Computed values

compound & space group & case & theory & remark & result \\
\hline
hafnium oxide & Pca2$_1$ & vacancy-Si pair (Va$_\text{O}$–Si$_\text{Hf}$) & PBE0 & - & binding energy (positive if they attract) (Si_Hf(0) + v_O(+2) → Si_Hf–v_O(+2)) 1.41 eV; binding energy (positive if they attract) (Si_Hf(0) + v_O(+1) → Si_Hf–v_O(+1)) 1.06 eV; binding energy (positive if they attract) (Si_Hf(0) + v_O(0) → Si_Hf–v_O(0)) 0.64 eV; binding energy (positive if they attract) (Si_Hf(-1) + v_O(0) → Si_Hf–v_O(-1)) 0.87 eV; binding energy (positive if they attract) (Si_Hf(-2) + v_O(0) → Si_Hf–v_O(-2)) 0.93 eV; binding energy (positive if they attract) (Si_Hf(-2) + v_O(-1) → Si_Hf–v_O(-3)) 1.05 eV \\
alpha-alumina & - & O-Ga pair (O$_\text{i}$–Ga$_\text{Al}$) & DFT-HSE06 & some electrons of Ga_Al–O_i(-4) may be the host's own; Ga_Al–O_i(-4) may not be converged; some electrons of Ga_Al(-2) may be the host's own & binding energy (positive if they attract) (Ga_Al(-2) + O_i(-2) → Ga_Al–O_i(-4)) 0.05 eV \\